compound, space group, case, functional, vibrational quantum of O for the lower of two modes orthogonal to the reaction coordinate (rigid host) [meV], energy ħω of the higher of the two O modes transverse to the diffusion path (frozen lattice) [meV]
titanium diboride (TiB2), "P6/mmm, No. 191", "migration of the oxygen interstitial, at the highest saddle for diffusion in three dimensions, O next to 2 B", r²SCAN, 65, 141